First-principles data

Si [Fd-3m], interstitial B at the perfect 60° dislocation, Burgers vector 1/2⟨110⟩, line along ⟨110⟩, glide plane (111), core structure: glide set, with a 5/7 ring and its core atoms paired along the line, one defect per 15.4 Å of line; DFT-r2SCAN (remark: not checked against measurements); ε(+1/-1) − E_VBM in the bulk 0.64 eV
cubic GaAs (gallium arsenide) [F-43m], Ga vacancy at the As-core 30° Shockley partial, Burgers vector 1/6⟨112⟩, line along ⟨110⟩, glide plane (111), core structure: glide set, with its core atoms paired along the line, one defect per 16.0 Å of line; DFT-r2SCAN (remark: not checked against measurements); ε(+1/-1) − E_VBM in the bulk 0.19 eV; ε(-1/-2) − E_VBM in the bulk 0.30 eV; ε(-2/-3) − E_VBM in the bulk 0.53 eV